Q: What does optB88-vdW give for the wurtzite cadmium telluride (11$\bar{2}$0) surface (13.8 Å thick layer)?
A: The surface energy per unit area is 0.29 J/m2.

Experiment gives TiO2 (rutile, P42/mnm) a mean surface energy of 2.2 J/m² (anhydrous surface).
Q: What does LDA+U give for the baddeleyite titanium dioxide (001) surface (7.4 Å thick layer) (remark: doubtful: it includes the strain energy of another functional's geometry)?
A: The surface energy per unit area is 1.57 J/m2.

Task: estimate the PET-MAD-S 1.6 (machine-learned potential) result for the W$_4$GaS$_8$ (001) surface in F$\bar{4}$3m (14.7 Å thick layer).
Answer: surface energy per unit area 0.54 J/m2

Q: What does PET-MAD-S 1.6 (machine-learned potential) give for the (010) surface of Ti2HfCN2 in Imm2 (8.7 Å film)?
A: The surface energy per unit area is 1.61 J/m2.

Task: estimate the LDA result for the α-PbO2-type germanium dioxide (100) surface in Pbcn (8.7 Å thick layer) (remark: doubtful: it includes the strain energy of another functional's geometry).
Answer: surface energy per unit area 1.86 J/m2

Q: What does EAM (force field) give for the PdAu (100) surface in P4/nmm (7.2 Å thick layer)?
A: The surface energy per unit area is 1.43 J/m2.

Task: estimate the MACE-MPA-0 (machine-learned potential) result for the (0001) surface of corundum-type Ti2O3 in R-3c (9.3 Å film).
Answer: surface energy per unit area 1.19 J/m2

Task: estimate the r²SCAN result for the ZrGa$_3$ (100) surface in I4/mmm (3.9 Å thick layer) (remark: doubtful: it includes the strain energy of another functional's geometry).
Answer: surface energy per unit area 1.53 J/m2